amorphous InGaZnO4 of low density (5.24 g/cm³), Ga atom (with a share of the trapped electrons; neighbours O at 1.90, 1.92 and 1.95 Å; nearest metal Zn at 2.55 Å; 1.58 Å from the defect) at an O vacancy (charge 0; the missing O was bonded to 1 Ga and 2 Zn; nearest metals Ga at 1.6 Å, Zn at 1.7 Å, Zn at 2.1 Å, Zn at 2.9 Å and Ga at 3.0 Å) by r²SCAN (remark: not checked against measurements; a learned potential made the glass; includes a lasting rearrangement of the glass; with the core hole its sign may differ) -> initial-state Ga 1s binding-energy shift (relative to its element's mean in the defect-free film) -0.01 eV, initial-state Ga 1s binding-energy shift (relative to the same atom without the defect) 0.08 eV